Relaxed structures from a DFT study of Ga on Hf's site next to W on Hf's site in HfZrO4 (Pc); polar orthorhombic phase, Hf and Zr in alternate (001) planes

They can include metastable forms, forms that only their symmetry keeps from distorting, and reference structures, such as a clean host or a free molecule. Many lattices were held, and may come from another functional. Learned potentials proposed many of the starting structures, and made any amorphous part.

A supercell with the defect (1 Ga, 22 Hf, 96 O, 1 W and 24 Zr atoms, charge -2, net moment 3 μB), relaxed in HSE06:
144
Lattice="-5.2731 -10.1022 5.0861 -5.25 5.0511 -10.1482 5.2808 -5.0511 -10.1641" pbc="T T T"
Zr -0.117 -1.138 -17.83
O -1.395 -4.867 -16.487
O -1.376 0.18 -16.529
O -0.701 -2.192 -15.966
Hf -2.434 -6.226 -15.222
Hf 0.204 -3.855 -15.224
Hf -2.424 -1.179 -15.24
Ga -4.938 -8.841 -15.099
O -3.803 -5.229 -13.962
O -1.169 -4.864 -13.964
O -3.814 -0.193 -13.962
O -1.182 0.189 -13.991
O -4.536 -7.92 -13.398
O -1.905 -7.226 -13.43
O -4.56 -2.881 -13.425
O 0.701 -2.848 -13.445
O -1.941 -2.18 -13.448
Zr -2.759 -8.916 -12.687
Zr -0.138 -6.227 -12.682
Zr -2.773 -3.863 -12.686
Zr -0.154 -1.163 -12.694
Zr -2.803 1.193 -12.694
Zr -5.383 -6.256 -12.64
Zr 2.482 -3.828 -12.638
O 3.683 -5.068 -11.573
O -4.025 -10.285 -11.419
O -1.394 -9.927 -11.409
O -4.037 -5.225 -11.392
O 1.146 -5.205 -11.395
O -1.435 -4.876 -11.407
O -4.068 -0.172 -11.404
O -1.484 0.174 -11.42
O -3.338 -7.897 -10.89
O -0.719 -7.262 -10.871
O 1.931 -2.851 -10.855
O -3.361 -2.842 -10.889
O -0.729 -2.188 -10.892
O -3.366 2.225 -10.886
O -5.947 -7.229 -10.796
O -5.976 -2.196 -10.848
Hf -2.431 -11.283 -10.155
Hf 2.81 -6.221 -10.17
Hf -2.462 -1.175 -10.156
Hf -5.049 -8.927 -10.141
Hf 0.188 -8.941 -10.14
Hf -2.437 -6.234 -10.131
Hf -5.087 -3.88 -10.133
Hf 0.197 -3.835 -10.142
Hf -5.087 1.178 -10.142
O 4.134 -4.832 -9.018
O -3.802 -10.278 -8.918
O -1.175 -9.946 -8.878
O -3.808 -5.214 -8.879
O 1.445 -5.242 -8.892
O -6.443 -4.876 -8.864
O -1.184 -4.878 -8.885
O -3.817 -0.176 -8.88
O -6.449 0.184 -8.874
O -1.183 0.173 -8.909
O -1.912 -12.3 -8.391
O -4.535 -7.902 -8.372
O 0.721 -7.917 -8.356
O -1.915 -2.187 -8.373
O -4.548 2.192 -8.357
O -7.194 -7.227 -8.322
O -1.918 -7.246 -8.341
O 3.354 -7.206 -8.347
O -4.549 -2.859 -8.344
O 0.697 -2.9 -8.319
O -7.188 -2.18 -8.325
Zr -0.169 -11.347 -7.564
Zr -2.78 -8.963 -7.568
Zr 2.49 -8.907 -7.615
Zr -5.414 -6.25 -7.601
Zr -0.156 -6.241 -7.612
Zr -8.085 -3.858 -7.559
Zr -2.775 -3.857 -7.6
Zr 2.477 -3.902 -7.61
Zr -5.417 -1.183 -7.594
Zr -0.13 -1.183 -7.643
Zr -2.78 1.188 -7.611
O -4.201 -10.129 -6.458
O -1.401 0.176 -6.364
O 1.223 -10.287 -6.336
O -1.403 -9.971 -6.319
O -9.392 -5.158 -6.275
O -4.05 -5.223 -6.327
O 1.223 -5.24 -6.331
O -6.695 -4.875 -6.318
O -1.412 -4.878 -6.329
O -4.043 -0.172 -6.326
O -0.68 -12.498 -5.847
O -3.344 -7.886 -5.788
O 1.909 -7.907 -5.803
O -0.717 -7.266 -5.805
O -5.991 -7.249 -5.797
O -8.589 -2.837 -5.769
O -3.35 -2.844 -5.801
O -5.971 -2.194 -5.789
O -0.716 -2.204 -5.83
O -3.345 2.196 -5.807
O 1.928 -2.886 -5.744
Hf -5.087 -8.931 -5.081
Hf 0.18 -8.943 -5.078
Hf -7.737 -6.212 -5.062
Hf -2.444 -6.233 -5.063
Hf -5.079 -3.868 -5.062
Hf 0.181 -3.858 -5.059
Hf -2.434 -1.162 -5.064
W -2.191 -11.411 -4.875
O -3.8 -10.31 -3.858
O -1.162 0.165 -3.858
O -1.175 -9.907 -3.765
O -9.054 -5.231 -3.774
O -3.818 -5.229 -3.805
O -6.443 -4.875 -3.801
O -1.185 -4.893 -3.807
O -3.815 -0.171 -3.793
O -4.554 -7.937 -3.265
O -7.189 -7.236 -3.279
O -1.931 -7.243 -3.272
O -4.564 -2.868 -3.272
O 0.68 -2.874 -3.263
O -1.922 -2.221 -3.326
O -1.965 -12.266 -3.022
Zr -2.792 -8.956 -2.561
Zr -0.162 -6.253 -2.527
Zr -5.412 -6.25 -2.532
Zr -2.782 -3.859 -2.528
Zr -0.173 -1.148 -2.494
O -4.04 -10.301 -1.261
O -1.443 -4.892 -1.251
O -1.415 -9.907 -1.231
O -4.063 -5.242 -1.246
O -3.353 -7.911 -0.738
O -5.991 -7.268 -0.744
O -3.379 -2.851 -0.737
O -0.75 -2.245 -0.723
Hf -2.447 -11.286 0.017
Hf -5.079 -8.935 -0.003
Hf -2.472 -6.246 0.017
O -3.822 -10.287 1.287
O -3.82 -5.218 1.274
O -4.549 -7.905 1.759
